Within RPBE, a single Au adatom on bare WC(0001), ending in W (remark: the same calculation in r2SCAN+rVV10 missed its lab check on barriers) is found to have an adatom migration barrier for hopping in the most favourable direction of 0.215 eV.
an isolated Pt atom adsorbed on 1L-WS2 at +3% biaxial strain was studied in r²SCAN+rVV10 in VASP (remark: this method missed its lab check on barriers), where its adatom migration barrier for hopping in the most favourable direction equals 0.700 eV.
a lone Sb ad-atom on Ir(100) was studied in RPBE (remark: the same calculation in r2SCAN+rVV10 missed its lab check on barriers), where its adatom migration barrier for hopping in the most favourable direction equals 0.989 eV.
Within DFT (PBEsol), a lone Ta ad-atom on Pt(100) (remark: the same calculation in r2SCAN+rVV10 missed its lab check on barriers; the adatom is metastable, as it's lower once it enters or rearranges the surface) is found to have an adatom migration barrier for hopping in the most favourable direction of 2.087 eV and a surface exchange barrier of 0.266 eV.
a lone S ad-atom on Au(111) was studied in r²SCAN+rVV10 (remark: this method missed its lab check on barriers), where its adatom migration barrier for hopping in the most favourable direction equals 0.474 eV.
Within rev-vdW-DF2, Zr_1 on clean TiC(100) (remark: the same calculation in r2SCAN+rVV10 missed its lab check on barriers) is found to have an adatom migration barrier for hopping in the most favourable direction of 0.534 eV.
a single adsorbed Rh atom on Rh(111) surface-alloyed with Mn to 25% of the top layer was studied in RPBE (remark: not checked against measurements; the program warned about an electronic state; the added element's arrangement is assumed), where its adatom migration barrier for hopping in the most favourable direction equals 0.167 eV.
Within r²SCAN+rVV10, a single In atom adsorbed on TiN(111) with a complete F overlayer at the bulk-continuation N sites (remark: this method missed its lab check on barriers; an idealized termination) is found to have an adatom migration barrier for hopping in the most favourable direction of 0.078 eV.
Cl_1 on clean InAs(110) was studied in r²SCAN+rVV10 (remark: this method missed its lab check on barriers), where its adatom migration barrier for hopping in the most favourable direction equals 0.331 eV and its surface migration energy by the hopping mechanism, second easiest direction equals 0.942 eV.
a single Mn adatom on monolayer MoS2 under 3% of biaxial tension was studied in HSE06//r²SCAN+rVV10 (remark: the same calculation in r2SCAN+rVV10 missed its lab check on barriers; the program warned about an electronic state; may depend on the cell and k-mesh; assumes that the spin changes freely along the path; functionals disagree on its spin), where its adatom migration barrier for hopping in the most favourable direction equals 0.210 eV.
Within r²SCAN+rVV10, a single O adatom on Ni(100) (remark: this method missed its lab check on barriers) is found to have an adatom migration barrier for hopping in the most favourable direction of 0.806 eV.
Within DFT (PBEsol), a single Bi adatom on Cu(100) (remark: the same calculation in r2SCAN+rVV10 missed its lab check on barriers) is found to have an adatom migration barrier for hopping in the most favourable direction of 0.555 eV and a surface exchange barrier of 1.023 eV.